The Li(Al)–Zn(Al) complex in AlN (charge -1, spin 1, about Cs symmetry, nucleus: N with 3 Al at 1.85 to 1.86 Å and 1 Zn at 2.04 Å, 5.19 Å from the atom with the most spin) was studied in r2SCAN on HSE06 geometries, where its quadrupole coupling eQVzz/h of ¹⁴N equals 1.20 MHz and its net spin on the atom (in its Voronoi cell) equals 0.102 electrons. Mn on Ga's site next to Si on Ga's site in wurtzite GaN [P63mc] (charge 0, spin 5/2, about Cs symmetry, nucleus: N with 3 Ga at 1.90 to 1.91 Å and 1 Mn at 2.07 Å, 2.07 Å from the atom with the most spin, mean of 2 alike) was studied in r2SCAN on HSE06 geometries, where its quadrupole coupling eQVzz/h of ¹⁴N equals -1.48 MHz and its net spin on the atom (in its Voronoi cell) equals 0.079 electrons. C on B's site next to S on N's site in BN [F-43m] (charge +1, spin 1/2, about C3v symmetry, nucleus: N with 4 B at 1.53 to 1.58 Å, 4.39 Å from the atom with the most spin, mean of 3 alike) was studied in DD-PBE0 on HSE06 geometries (remark: the sign means little, as η is near 1), where its quadrupole coupling eQVzz/h of ¹⁴N equals 0.42 MHz.